NaLiSnO3 (C2); DFT-HSE06 (remark: doubtful: it includes the strain energy of another functional's geometry); energy of mixing from Na2SnO3 and Li2SnO3 in the C2/c structure: 44.07 meV/atom